Calculated properties

* chalcopyrite-type LiPN2: r2SCAN, from the elastic constants polycrystalline P-wave velocity VP 9.90 km/s, S-wave velocity VS of the polycrystalline aggregate 6.03 km/s, ΘD (elastic) 935 K
* ilmenite LiNbO3: HSE06, on the structure from r2SCAN, of the electrons alone, at long wavelengths birefringence Δn calculated with HSE06 0.353, refractive index from the HSE06 hybrid functional 1.988; vs lab value: LiNbO3 (R3c): size of the birefringence 0.09 (single crystal, at 589 nm), refractive index 2.31 (average)
* Hf3ZrC4 [Cmmm, #65]: Ziman's formula (on r2SCAN's electron-phonon coupling, with PBEsol's spin-orbit correction) phonon-limited (1/ρ)(dρ/dT) at room temperature 0.508 % per K
* Fe3Zn [Pm-3m]: r2SCAN meta-GGA ΔEf 0.0 eV per atom
* Mg2CdAs2 [I41/acd, #142], temperature: 300: Boltzmann equation in r2SCAN average lattice thermal conductivity at room temperature from the Boltzmann transport equation with r2SCAN 1.07 W/m-K, lowest principal lattice thermal conductivity at room temperature from the phonon Boltzmann equation with r2SCAN force constants 0.97 W/m-K, r2SCAN Boltzmann-transport lattice thermal conductivity anisotropy (highest/lowest direction) at room temperature 1.15, mean fractional phonon linewidth ⟨Γ/ω⟩ at room temperature from r²SCAN 2.9 %, proportion of the phonon thermal conductivity due to interband tunnelling at room temperature in r2SCAN 25 %
* Sc2HfO5 [Cmcm, #63]: r2SCAN meta-GGA volume per atom 13 Å^3/atom
* Ca2TaNbN4 [P2/m, #10]: r2SCAN meta-GGA ΔEf -1.4 eV per atom
* Si2O3 [P-62c], (0001) surface: r2SCAN meta-GGA surface energy 1.7 J/m2
* (NH4)2Pb2BiTe3F3 [R3m, #160]: optB86b-vdW ΔEf -0.8 eV per atom
* PbCoGeO4 [P63, #173], temperature: 300: r2SCAN+U 4-phonon to total scattering rate ratio τ_4ph⁻¹/τ_tot⁻¹ for heat-carrying modes (phonon BTE, r2SCAN+U, 300 K) 21.7 %, MFP above which phonons contribute half of κL at room temperature from the Boltzmann transport equation with r²SCAN+U 14.5 nm
* TiSi3C4 [P3m1, #156]: Meep, on r2SCAN with the gap of HSE06 flat-lens zone efficiency at λ = 532 nm 76 %
* HfTi2O6 [Pbcn], (210) surface: r2SCAN meta-GGA surface energy 1.3 J/m2
* AgHg2AlTe4 [Pc, #7]: r2SCAN+rVV10 K0 45 GPa
* SrSe3 [P-4, #81]: r2SCAN+rVV10 volume per atom 26 Å^3/atom
* HoPt7Ge2 [I4/mmm, #139]: r2SCAN meta-GGA ΔEf -0.7 eV per atom
* Ag3VSe4 [P-43m, #215]: HSE06 hybrid DFT computed energy gap 1.6 eV